At the MACE-MPA-0 (machine-learned potential) level, CoCuK$_{2}$H$_{6}$ (P$\bar{3}$m1) (remark: without LO-TO splitting) shows a highest optical phonon frequency at Γ of 1652 cm⁻¹.

At the PET-OMat-S (machine-learned potential) level, PtPdSc$_{2}$ (P4/mmm) (remark: without LO-TO splitting) shows a highest optical phonon frequency at Γ of 271 cm⁻¹.

At the SevenNet-l3i5 (machine-learned potential) level, MnPdO4 (P21/c) (remark: without LO-TO splitting) shows a highest optical phonon frequency at Γ of 590 cm⁻¹.

At the MACE-MPA-0 (machine-learned potential) level, Mo$_{2}$Cr$_{4}$Ti (R$\bar{3}$m) (remark: without LO-TO splitting) shows a highest optical phonon frequency at Γ of 267 cm⁻¹.

According to PET-OMat-S (machine-learned potential), Ta$_{2}$MgS$_{4}$ (Pnnm) (remark: without LO-TO splitting) has a highest optical phonon frequency at Γ of 395 cm⁻¹.

At the HISS level, MgLa3O (Pmmm) (remark: without LO-TO splitting) shows a highest optical phonon frequency at Γ of 306 cm⁻¹.

According to PET-OMat-S (machine-learned potential), AlInZn$_{3}$Te$_{6}$ (R3) (remark: without LO-TO splitting) has a highest optical phonon frequency at Γ of 297 cm⁻¹.

At the PBEsol level, MoBaSe$_{4}$ (I4$_{1}$/a) (remark: without LO-TO splitting) shows a highest optical phonon frequency at Γ of 353 cm⁻¹.

According to MACE-MPA-0 (machine-learned potential), LiAgSc2Se4 (I-4) (remark: without LO-TO splitting) has a highest optical phonon frequency at Γ of 258 cm⁻¹.

At the MACE-MPA-0 (machine-learned potential) level, TiPt2CoGe2 (P-6m2) (remark: without LO-TO splitting) shows a highest optical phonon frequency at Γ of 222 cm⁻¹.

According to PET-MAD-S 1.6 (machine-learned potential), magnesium boron nitride (Mg$_{3}$BN$_{3}$) (P4/mmm) (remark: without LO-TO splitting) has a highest optical phonon frequency at Γ of 1752 cm⁻¹.

At the PET-OMat-S (machine-learned potential) level, AgNbSi$_{2}$ (P4/nmm) (remark: without LO-TO splitting) shows a highest optical phonon frequency at Γ of 338 cm⁻¹.

According to PET-MAD-S 1.6 (machine-learned potential), potassium hexaiodotellurate (K$_{2}$TeI$_{6}$) (I4/m) (remark: without LO-TO splitting) has a highest optical phonon frequency at Γ of 163 cm⁻¹.

At the rigid-ion Morse (force field) level, TiAl$_{2}$MgO$_{6}$ (P$\bar{3}$m1) (remark: without LO-TO splitting) shows a highest optical phonon frequency at Γ of 945 cm⁻¹.

At the r2SCAN level, L21 Ni$_{2}$MnSb (remark: without LO-TO splitting) shows a highest optical phonon frequency at Γ of 204 cm⁻¹.

At the MACE-MPA-0 (machine-learned potential) level, W2MoPt (R-3m) (remark: without LO-TO splitting) shows a highest optical phonon frequency at Γ of 134 cm⁻¹.